| crystal | space group | case | method | remark | result |
|---|---|---|---|---|---|
| amorphous InGaZnO₄ quenched at 270 K/ps | - | H atom (neighbours Zn at 1.67 Å (which has 4 O), Zn at 1.71 Å (4 O); nearest O at 2.46 and 2.60 Å) at interstitial H (charge -1; as H on metal; nearest metals Zn at 1.7 Å, Zn at 1.7 Å, Zn at 2.4 Å, Zn at 2.5 Å and Zn at 3.0 Å) | HSE06 on r2SCAN geometries | such values missed their lab check, which had only other elements; a learned potential made the glass; usually not the lowest form at this charge; the sign means little, as η is near 1 | ²H C_Q -0.037 MHz; quadrupole asymmetry parameter η 0.91 |
| methylated a-SiO₂ slab modeling SiOCH, bearing 2.8 Si-CH₃ groups and 1.4 OH groups per nm² | - | reaction [C4H11O3Si]* + Ru(tmm)(CO)3 → [C4H11O3Si]Ru(tmm)(CO)2* + CO (Ru(tmm)(CO)3 = tricarbonyl(trimethylenemethane)ruthenium) at a full inhibitor layer of butyltrihydroxysilane (bound by Si(nBu)(OH)3 → SiC4H11O3* + H*; 2.8 per nm²), at a gas pressure of 10 Pa, in a 1.45 nm² simulation cell | transition-state theory on ωB97M-V//r2SCAN+rVV10 | not checked against measurements; one patch of a glass that a learned potential made; the slab may have a lower form; with estimated vibrations | E_a,des of the gaseous product at 250 °C (Arrhenius) 0.11 eV; log10(k_des/s⁻¹) of the gaseous product at 250 °C 12.9 |
| bixbyite yttrium oxide | - | O monovacancy (VO), total magnetic moment 0 μB for q = 0 and 1 μB for q = -1 | HISS | the host also self-traps holes; such values missed their lab check | E_em^vert (h⁺ capture, initial q = -1) 5.23 eV |
| amorphous oxide of In and Ga in the atomic ratio 3:1 | - | O atom (neighbours Ga at 1.86 Å (which has 4 O), In at 2.11 Å (5 O), In at 2.12 Å (6 O); 3.4 Å from the defect) at an O vacancy holding one H (charge -1; as H on metal; the missing O was bonded to 3 In and 1 Ga; nearest metals Ga at 1.6 Å, In at 2.3 Å, In at 2.6 Å, In at 3.0 Å and In at 3.6 Å) | DFT-r2SCAN | such values missed their lab check; a learned potential made the glass; it may ionize in a larger cell; metals trap two of the electrons, and in HSE06 such forms are almost never as stable as charge +1 | ¹⁷O QCC (C_Q) 4.59 MHz; quadrupole asymmetry parameter η 0.38 |
| adsorbate-free Rh (111) facet | - | surface Rh atom (bonded to 9 Rh, and to Cl of the adsorbate; level with the adsorbate-free surface's top heavy atom; one of 4 alike) beside reacted SiMe2Cl2 (split into C2H6ClSi (on Rh) and Cl (on Rh)), θ = 1.01 nm⁻² | RPBE ΔSCF on r2SCAN+rVV10 geometries | its lab check passed, but had no case like this; other products may be lower | Fermi-referenced Rh 3d5/2 XPS binding energy calibrated to a single measured peak 306.88 eV; binding energy offset of the rhodium 3d5/2 photoemission peak from the substrate's own peak -0.34 eV |
| Ta3Ru5B2 | P4/mbm | r2SCAN structure | LAK + Boltzmann transport with a constant mean free path | the same calculation in r2SCAN missed its lab check; so anisotropic that a polycrystal's value can lie far from the mean | weak-field ordinary Hall coefficient at 295 K with the magnetic field along the a axis -7.50 ×10⁻¹⁰ m³/C; R_H (ordinary, B → 0, B ∥ c, T = 295 K, negative if electron-like) 88.1 ×10⁻¹⁰ m³/C; ordinary ⟨R_H⟩ (295 K, B → 0, orientation average) 24.4 ×10⁻¹⁰ m³/C |
| molybdenum | Im3̄m, No. 229 | isolated [100] nanowire with a diameter of 1.26 nm, made, 25-atom repeat unit | RPBE on rescaled r2SCAN geometries | - | g(E_F), electronic density of states per atom at the Fermi level 1.12 states/(eV atom) |
| bare (110) face of tungsten | - | HfCl4 adsorbed on a full inhibitor layer of 1-hexyne (bound by BuCCH → C6H9* + ½ H2; 5.4 per nm²), at a gas pressure of 10 Pa, in a 1.48 nm² simulation cell | transition-state theory on r2SCAN+rVV10 | not checked against measurements; with estimated vibrations | log10 θ_eq of the intact molecule at 250 °C, neglecting reactions -9.2 |
| one Ag atom filling a single Ta vacancy 1.2 Å beneath the Si-terminated (101̄2) facet of TaSi₂ | - | structural relaxation displaces silver from the site | BEEF-vdW on rescaled rev-vdW-DF2 geometries | the same calculation in rev-vdW-DF2 missed its lab check on pure metals | reaction energy ΔE for host + Ag(s) → Ag-substituted host + Ta(s) 1.85 eV; energy of the impurity at this site relative to the same kind of site 4.2 Å deep (negative means more stable here) -2.05 eV |
| ruthenium | P6₃/mmc, No. 194 | B interstitial migration | PBEsol on rescaled r2SCAN geometries | the same calculation in r2SCAN missed its lab check on diffusivities | E_m (3D diffusion, without ZPE) 2.10 eV; energy barrier to diffusion in 3D with zero-point vibrational energy from r2SCAN 2.06 eV |
| Si–N bond cleavage in Si(OH)₃-N(CH₃)₂ (a cluster model of SiCN) by HF₂⁻ in aqueous solution | - | explicit solvation by 3 further H2O, 1 mol dm⁻³ etchant, by an associative mechanism | PBE0-D3(BJ)/SMD//B3LYP-D4 | this method missed its lab check; the change with temperature is unreliable; ωB97M-V's Si-N barriers are far below those from measured etch rates | log10 of the Eyring rate constant per bond (s⁻¹) at 80 °C and 1 M etchant 7.7 |
| SiN:H (amorphous, H content 20 at.%, model Si₄₄N₆₂H₂₆) | - | reaction Si-N + HF → Si-F + H-N of one molecule with one Si-N bond, 3 typical bonds, averaged | rev-vdW-DF2 on r2SCAN+rVV10 geometries | the same calculation in r2SCAN+rVV10 missed its lab check on reaction energies; the glass is a bond-switching model; many such bonds gave no path; at some sites the attacked bond doesn't fully break | ΔE_r with respect to the isolated gas molecule and the empty glass host (exothermic if < 0) 0.48 eV |
| HfO2 | Pca21 | Pd on Hf's site | DFT-HSE06 | - | spectral width of the emission at T = 300 K (e⁻ capture, initial q = -1) 0.79 eV |
| amorphous In-Zn oxide (In:Zn = 2:1) | - | O atom (bonded to 1 In and 3 Zn at 1.93 to 2.07 Å), defect-free, quenched sample 2 | DFT-r2SCAN | such values missed their lab check; a learned potential made the glass | ¹⁷O QCC (C_Q) 2.61 MHz; quadrupole asymmetry parameter η 0.79 |
| IrO(CH₂CHCHCH₂)/Ir(111) | - | - | optB88-vdW//rev-vdW-DF2 | the same calculation in rev-vdW-DF2 missed its lab check | ΔE_form (ref. Ir(s), CH₄(g), H₂O(g), H₂(g)) 4.09 eV |
| cation-deficient rocksalt AlN with 18.8% Zr and 6.25% compensating vacancies on the cation sublattice | - | fully relaxed, single Al₃₆Zr₉N₄₈ SQS | r2SCAN+rVV10 | - | average QTAIM atomic charge of Al 2.53 e; average QTAIM atomic charge of Zr 2.37 e; average QTAIM atomic charge of N -2.34 e |
| rutile TiO2 with 2 Al for Ti and 1 O vacancy in 16 formula units | - | lowest arrangement found, (110) film clamped to the lattice of IrO2, space group Cm | DFT (LDA) | not checked against measurements; the rutile cell can't hold a distortion that may lower it; for one orientation of the dopants | energy cost of straining the stress-free cell 157.9 meV per formula unit; mean in-plane stress (positive for tension) 9.7 GPa; basal-parameter misfit strain imposed on the film plane (+ tensile, − compressive) -2.13 %; film in-plane strain set through cell parameter c (positive in tension) 7.81 % |
| layered hexagonal (held flat) AlN with Y on 16.7% of the cation sites | - | stress-free, one quasi-random Al40Y8N48 cell | DFT-r2SCAN | not checked against measurements | cell parameter a 3.402 Å; c-axis length 4.383 Å |
| third transition state in the aqueous cleavage of the Ge-H bond of Ge(SiH3)(OH)2-H (a cluster model of SiGe) by F⁻ | - | 3 further explicit waters, etchant at 1 mol/L, associative path; at this point: H transfer | B3LYP-D4/C-PCM | - | r(Ge–H_leaving) 3.438 Å; imaginary frequency magnitude 1029 1/cm |
| gas-phase dissociation iPrNH2 → CH3CH(CH2)NH2 + H | - | parent molecule: isopropylamine | B2GP-PLYP-D3(BJ)//ωB97X-D3(BJ) | not checked against measurements | bond strength (BDE, 0 K) 4.24 eV |
| one Ru atom on free-standing monolayer 1H-MoS2 with two S vacancies, one in each face and as close as they can be, at 4% biaxial tension | - | at the transition state for passing through | r2SCAN+rVV10 | - | out-of-plane distance from the centre plane of the sheet 0.00 Å; QTAIM charge of Ru -0.37 e; r_min(Ru–Mo) 2.33 Å; deformation energy of the sheet 1.75 eV |
| aqueous cleavage of the In-O bond of In(OH)2(H2O)-OZn(OH)(H2O)2 (a cluster model of an oxide of In, Ga, Zn or Sn, such as IGZO or ITO) by HF with H3O⁺ | - | 3 additional explicit water molecules, 1 M pre-associated etchant, alternative to the lowest pathway found, incoming group binds to the metal first | ωB97M-V/C-PCM//B3LYP-D4 | this method missed its lab check; the metal has fewer neighbors than in many solids, so may react far more easily than its film; the metal may hold too few waters; ωB97M-V's barriers on metals are below measured ones; forms with a further bridge, which can be much lower, were left out | Gibbs energy of activation at 25 °C taken as the largest increase from the reactants or any preceding minimum 44.3 kJ mol⁻¹ |
| the gas-phase dissociation SnMe(NMe2)⁺ → SnMe⁺ + NMe2 | - | - | ωB97M-V//ωB97X-D3(BJ) | not checked against measurements | energy change on dissociation at 0 K 1.90 eV |
| gas-phase reaction Hf(N(CH3)2)3Cp + SiH(NH2)3 → HfH(N(CH3)2)2Cp + Si(NH2)3(N(CH3)2) | - | second reactant: a molecular model of a hydride on nitride; surface modeled: silicon nitride | ωB97M-V//ωB97X-D3(BJ) | not checked against measurements | relative enthalpy ΔH of the singlet TS in step 1 of 2 at 298 K (separated reactants as zero) 18.8 kJ mol⁻¹ |
| ZnSe | F-43m | (110) surface, 18.0 Å slab, relaxed in the 1×1 cell, cut between atomic planes 2.00 Å apart, with Zn and Se outermost on both sides, for the Zn atom 2.07 Å below the outermost atom | DFT-r2SCAN | - | out-of-plane displacement Δz from the bulk site (positive outward) 0.10 Å; in-plane displacement from the bulk position 0.03 Å; net Bader charge 0.80 e; shortest zinc-selenium distance 2.436 Å |
| 1T-HfSe₂ (monolayer, free-standing), defect: Sb adatom | - | - | r2SCAN+rVV10 + spin-orbit coupling | such values missed their lab check | (2+/+) thermodynamic transition level above the valence band edge -0.17 eV; (2+/+) thermodynamic transition level below the conduction band edge 0.95 eV; ε(+2/+1) − E_vac -5.89 eV; (+/0) thermodynamic transition level above the valence band edge 0.40 eV; (+/0) thermodynamic transition level below the conduction band edge 0.38 eV; ε(+1/0) − E_vac -5.31 eV |
| gaseous IrCl2(OH) | - | name: dichloro(hydroxo)iridium | CCSD(T)//ωB97X-D3(BJ) | not checked against measurements; a ground state's spin is unsure | vertical ionization energy 9.24 eV; adiabatic ionization energy (AIE) 9.14 eV; vertical EA 2.10 eV; adiabatic electron affinity 2.97 eV |
| amorphous multicomponent oxide with In, Ga and Zn cations in a mole ratio of 2:1:1 | - | In atom (neighbours O at 2.12, 2.13, 2.17, 2.17 and 2.32 Å; nearest metal Zn at 2.97 Å; 2.09 Å from the defect) with the most spin in its sphere at an O vacancy (charge +1; the missing O was bonded to 3 In and 1 Zn; nearest metals In at 2.1 Å, Zn at 2.2 Å, In at 2.3 Å, In at 2.5 Å and Ga at 3.3 Å) | LAK on r2SCAN geometries | a learned potential made the glass; it may ionize in a larger cell; this form is never the stable one in HSE06 | s contribution to the local spin moment in the PAW sphere 0.055 electrons; p-orbital spin population in the atom's PAW sphere 0.039 electrons; local d spin magnetization in the PAW sphere 0.007 electrons |
| H₂S adsorbate on the clean (100) surface of nickel | - | coverage 1.04 per nm², reacted: split into S (on Ni) and 2 × H (on Ni), 2 S-H bonds opened | RPBE | the same calculation in r2SCAN+rVV10 missed its lab check; other products may be lower | ΔE_ads, reactive, from the gas phase (exothermic < 0) -2.97 eV |
| gas-phase EI fragmentation Ta(SH)₃ + e⁻ → [Ta(SH)₂]⁺ (rearrangement ion) + SH + 2e⁻ | - | - | r2SCAN-D4//ωB97X-D3(BJ) | not checked against measurements; a ground state's spin is unsure; the neutral has a lower form | reaction threshold energy from thermochemistry at 0 K 9.98 eV |
| gaseous SiH3Br | - | name: bromosilane | PBE0-D3(BJ)//ωB97X-D3(BJ) | - | vertical ionization energy 10.69 eV; adiabatic ionization energy (AIE) 10.46 eV |
| zinc-blende SiGe | F4̄3m, No. 216 | H–P complex (Hᵢ–P_Si), an ordered alloy, charge +1, spin 1/2, about C3v symmetry, nucleus: Si with 4 Ge at 2.38 to 2.40 Å, 6.57 Å from the atom with the most spin, mean of 3 alike | DFT-HSE06 | this charge is never the stable one | spin density integrated over the atom's Voronoi cell 0.008 electrons; atomic s spin population ρ_s (PAW sphere) 0.001 electrons; d-projected spin magnetization within the atom's PAW sphere 0.001 electrons |